CsAgF<sub>3</sub> (I4/mcm); LAK; calculated electronic band gap 0.00 eV
Ta<sub>4</sub>Pt<sub>2</sub>CoNiCu<sub>4</sub>Al<sub>4</sub> (I-42m); HSE06; calculated electronic band gap 0.00 eV
Ti<sub>4</sub>PtZn (110) (P4/mmm), slab thickness = 8.8 Å; PBEsol; calculated electronic band gap 0.00 eV
RuCoNiAl (I-4m2); r2SCAN; calculated electronic band gap 0.00 eV
Mg<sub>2</sub>MnI<sub>3</sub>Br<sub>3</sub> (P1); DD-RSH-CAM; calculated electronic band gap 5.43 eV
InGaP<sub>2</sub> (010) (Cm), slab thickness = 10.0 Å; PBEsol+D3(BJ); calculated electronic band gap 1.03 eV [experimental value: InGaP2 (phase not stated): band gap = 1.83 eV (p-type layer in tandem cell)]
WMoGeSi<sub>3</sub> (010) (Cmcm), slab thickness = 4.0 Å; r²SCAN+D3(BJ)+SOC; calculated electronic band gap 0.00 eV
Fe<sub>2</sub>CoB<sub>2</sub> (101) (P4/mbm), slab thickness = 3.8 Å; HSE06; calculated electronic band gap 0.00 eV